Simulation summary

r²SCAN run on ordered AgIn0.5Ga0.5Te2 (space group I-4) finished: bulk modulus = 44 GPa
GGA-PBEsol run on InAl2P2As (space group P3m1) finished: bulk modulus = 75 GPa
PET-OMAD-S (machine-learned potential) run on Sn5SiGe6 (space group P31m) finished: bulk modulus = 52 GPa
MACE-MPA-0 (machine-learned potential) run on CuSn4 (space group Ccce) finished: bulk modulus = 49 GPa
DFT-LDA run on zinc indium selenide (space group I-4) finished: bulk modulus = 39 GPa
rigid-ion Morse (force field) run on ordered Mg0.75Zn0.25GeO3 (space group C2) finished: bulk modulus = 61 GPa
GGA-PBE run on PbAs2O6 (space group P-31m) finished: bulk modulus = 112 GPa
PET-OMat-S (machine-learned potential) run on Fe2Co6PdPtNi6 (space group I-42m) finished: bulk modulus = 177 GPa